Calculated properties

We ran GW (G₀W₀@r2SCAN) on Ba<sub>5</sub>Sb<sub>2</sub>O<sub>2</sub> (space group P4/mmm) and found that its theoretical minimum vertical gap between the valence and conduction bands is 1.26 eV, its quasiparticle renormalization factor Z at the VBM is 0.76, its CBM quasiparticle weight Z is 0.77, its theoretical band gap with SOC is 1.09 eV and its theoretical E<sub>g</sub>^dir (with SOC) is 1.09 eV. When SrFe<sub>2</sub>OS<sub>2</sub> (space group Pmmn) is calculated with HSE06, the theoretical minimum vertical gap between the valence and conduction bands is 2.52 eV.